Calculated properties

Within AM05, MnFe$_{3}$ (P-6m2) (remark: doubtful: it includes the strain energy of another functional's geometry) is found to have an energy relative to the Cmmm structure of -92.85 meV/atom.